{"formula": "zircon-type HfSiO₄", "case": "Ni replacing Si (Ni(Si))", "xc": "r²SCAN with HSE06 band edges", "remark": "less sure for a partly filled d or f shell; a lower state may be missing; an unsure finite-size correction; the carriers may be the host's own; a charge may not be stable; the host's gap may be too narrow; this method missed its lab check", "transition level above valence band (-3/-4) [eV]": 6.82, "transition level below conduction band (-3/-4) [eV]": 0.42}
{"formula": "Zn4SeS3", "sg": "P-43m", "case": "interstitial Ti, an ordered alloy", "xc": "DFT-r2SCAN", "remark": "the spin is unsure; a lower state may be missing", "unpaired electrons (charge +4)": 0.0, "unpaired electrons (charge +3)": 1, "unpaired electrons (charge +2)": 2, "unpaired electrons (charge +1)": 3, "local moment on the Ti atom (charge +3, in its PAW sphere) [μB]": 0.89, "local moment on the Ti atom (charge +2, in its PAW sphere) [μB]": 1.53}
{"formula": "a-InZnO (In:Zn = 1:5)", "case": "Zn atom (bonded to 4 O; 3.04 Å from the defect) at interstitial H (charge -1; as a hydroxyl; nearest metals Zn at 2.3 Å, Zn at 2.5 Å, Zn at 2.5 Å, Zn at 2.5 Å and In at 2.8 Å)", "xc": "LAK on r²SCAN geometries", "remark": "such values missed their lab check; a learned potential made the glass; it may ionize in a larger cell; metals trap two of the electrons, and in HSE06 such forms are almost never as stable as charge +1; includes a lasting rearrangement of the glass", "quadrupole coupling C_Q of ⁶⁷Zn [MHz]": 14.9}
{"formula": "a-GaZnO (Ga:Zn = 2:1)", "case": "O atom (bonded to 1 Ga and 3 Zn; to 1 Ga and 2 Zn without the defect; 2.82 Å from the defect) at an O vacancy holding one H (charge -1; as H on metal; the missing O was bonded to 3 Ga; nearest metals Ga at 1.5 Å, Ga at 1.7 Å, Ga at 2.1 Å, Zn at 3.6 Å and Ga at 3.6 Å)", "xc": "LAK on r²SCAN geometries", "remark": "such values missed their lab check; a learned potential made the glass; metals trap two of the electrons", "quadrupole coupling C_Q of ¹⁷O [MHz]": -2.90}